InGaAlP3 (space group P3m1) was studied in GGA-PBEsol, where its ΔEf equals -0.37 eV/atom.
Within MS2, CdHgSe2 (space group P-4m2) is found to have a ΔEf of -0.37 eV/atom.
MoAg2 (space group Immm) was studied in PET-OMat-S (machine-learned potential), where its ΔEf equals 0.60 eV/atom.
Within r²SCAN, Hf3MoAl2N2 (space group P3m1) is found to have a ΔEf of -0.92 eV/atom.
In the lab, CoAl (Pm-3m) shows a formation enthalpy of -26.4 kcal/mol, or -0.572 eV/atom (CsCl type). β-cobalt aluminide was studied in r²SCAN, where its ΔEf equals -0.55 eV/atom.
Within PET-OMAD-S (machine-learned potential), GaAl2PAs2 (space group I-4m2) is found to have a ΔEf of -0.43 eV/atom.
ordered MoAs0.5Sb0.5 (space group P-6m2) was studied in GGA-PBE (remark: doubtful: it includes the strain energy of another functional's geometry), where its ΔEf equals 0.15 eV/atom.
NaZnAs (space group F-43m) was studied in AM05, where its ΔEf equals -0.21 eV/atom.
Hf2CSn MAX phase (space group P63/mmc) was studied in GGA-PBEsol, where its ΔEf equals -0.85 eV/atom.
indium oxyfluoride (space group R-3m) was studied in GGA-PBEsol, where its ΔEf equals -2.01 eV/atom.
TiAgAl2 (space group P4/mmm) was studied in PET-MAD-S 1.6 (machine-learned potential), where its ΔEf equals -0.26 eV/atom.
Within GGA-PBE, potassium tetrafluoropalladate(II) (space group P4/mmm) (remark: doubtful: it includes the strain energy of another functional's geometry) is found to have a ΔEf of -2.15 eV/atom.